Computed values

When those unreacted O-H bonds that were held in place (2 per cell) around the step O-H* + Hf(NEtMe)4 → O-Hf(NEtMe)3* + HNEtMe on (OH + H)/Si(100)-(2×1) with one pair on every dimer and all pairs oriented alike along the row (1.2 nm² supercell) is calculated with finite-field PBEsol (remark: not checked against measurements; each bond is taken as a local mode), the total IR intensity of their stretching modes before the reaction step (electric field normal to the surface) is 34 km/mol.